Computed values

## rhombohedral AuAlO$_{2}$ in R-3m
r²SCAN+rVV10 results
formation energy: -2.12 eV per atom

## orthorhombic Ag$_{2}$CdGeS$_{4}$ in Pmn2$_{1}$
r²SCANh results
ε$_{s}$: 8.7

## orthorhombic LiCo$_{3}$Ni$_{4}$Si$_{14}$ in Immm
r²SCAN results
ρ: 4.96 g/cm3
energy relative to competing phases: 33 meV/atom
energy of cohesion: 4.92 eV per atom
DOS(E$_{F}$): 0.12 per eV per atom

## orthorhombic Cs$_{6}$TaVTe$_{8}$ in Pmn2$_{1}$
r²SCAN+rVV10 results
modulus of rigidity: 6 GPa
elastic modulus (E): 15 GPa

## monoclinic KMgAlAs$_{2}$ in P2/m
r²SCAN, from the elastic constants results
polycrystalline P-wave velocity V$_{P}$: 4.89 km/s
polycrystalline transverse sound velocity: 2.93 km/s
elastic Debye temperature: 326 K

## orthorhombic CaCoB$_{4}$ in Cmmm, spin-orbit: if heavy
r²SCAN results
ρ$_{ph}$(300 K) along the best-conducting direction (r2SCAN, SOC-corrected where applicable): 15.80 μΩ-cm
ρ$_{max}$/ρ$_{min}$ over directions (r2SCAN, SOC-corrected where applicable): 2.21
ρ$_{ph}$(77 K) from Ziman's formula (r2SCAN, with any SOC correction): 0.84 μΩ-cm
(1/ρ)(dρ/dT) of the phonon-limited resistivity at 300 K in r2SCAN with any SOC correction: 0.558 % per K
r2SCAN Drude scattering time τ of electrons at 300 K, including any SOC correction: 42.4 fs
ħω_p (r2SCAN, incl. any SOC correction): 2.17 eV

## hexagonal AlMoO$_{3}$ in P6$_{3}$/mmc, temperature: 300
Boltzmann equation in PET-OMat, on a structure that the potential relaxed and DFT didn't results
phonon ⟨Γ/ω⟩ at 300 K (MLIP, BTE): 0.53 %
ratio of coherences' conductivity κ$_{C}$ to total lattice thermal conductivity at 300 K (Boltzmann equation, machine-learned force field): 0.33 %
MLIP-BTE ratio of four-phonon to total scattering for heat-conducting modes at T = 300 K: 2.3 %
phonon mean free path at 50% cumulative lattice thermal conductivity at 300 K (BTE, machine-learning potential): 119.4 nm

## Re2AgB3 in P-3m1, no spin
r²SCAN+rVV10 results
mean atomic volume: 10.9 A^3/atom